Within AM05, LaAu2Ge2 in I4/mmm is found to have a volume per atom of 20.3 A^3/atom.
Within rev-vdW-DF2, Sr2ZnSn2OS6 in P-421m is found to have a lattice parameter a of 9.681 angstrom and a cell parameter along the c axis of 6.335 angstrom. In experiments on it, a = 9.664, c = 6.33 Å (tetragonal).